First-principles data

the gas-phase dissociative electron attachment e⁻ + Zr(NH2)(NMe2) → Zr(NMe2) + NH2⁻ | ωB97M-V//ωB97X-D3(BJ) (remark: not checked against measurements; a ground state's spin is unsure; spin-contaminated) | 0 K thermochemical threshold energy 3.58 eV
breakdown of CHC already adsorbed on rhodium (211) into CH* and adsorbed C | optB88-vdW//rev-vdW-DF2 (remark: the same calculation in rev-vdW-DF2 missed its lab check) | reaction barrier measured from the adsorbed reactant 1.52 eV
hafnium monosilicide (HfSi) (Pnma), (111) surface, outer planes as cut: Hf/Si/Hf/Si at depths of 0.0/0.3/0.4/1.1 Å, axes: 6.9 × 3.8 × 5.2 Å | rev-vdW-DF2 (remark: not checked against measurements) | work function 3.82 eV
dissociation of TeCl(NH2) into Te(NH2) and Cl in the gas phase | r²SCAN-D4//ωB97X-D3(BJ) (remark: not checked against measurements) | BDE(0 K) 2.78 eV